According to RPBE//r2SCAN+rVV10, a neutral Te atom on Si's site in clean strained Si(001)-(2×1), ε_∥ = +3.0% (2.51 nm² slab cell) (remark: r2SCAN+rVV10 missed its lab check) has a third-layer segregation energy under a dimer row, referenced to the ninth layer, negative if favourable of -0.70 eV.
According to HSE06-D3(BJ)//r2SCAN+rVV10, a neutral Al atom on Si's site in clean strained Si(001)-(2×1), ε_∥ = +3.0% (2.51 nm² slab cell) (remark: r2SCAN+rVV10 missed its lab check; a bare dimer is flat rather than buckled in some state; a structure isn't fully relaxed; includes a rearrangement of the surface; its electronic state is in doubt; on this stretched face a flat dimer may be lower; the reference has a trapped carrier, so it depends on that one's depth) has a third-layer segregation energy under a dimer row, referenced to the ninth layer, negative if favourable of -0.85 eV and a ΔE(9→4) under a dimer row, negative when favorable of -1.09 eV.
At the r2SCAN+rVV10 level, a neutral Bi atom on Si's site in clean strained Si(001)-(2×1), ε_∥ = +3.0% (2.51 nm² slab cell) (remark: this method missed its lab check; a bare dimer is flat rather than buckled in some state; a structure isn't fully relaxed; includes a rearrangement of the surface; on this stretched face a flat dimer may be lower; the reference has a trapped carrier, so it depends on that one's depth) shows a third-layer segregation energy under a dimer row, referenced to the ninth layer, negative if favourable of -0.11 eV.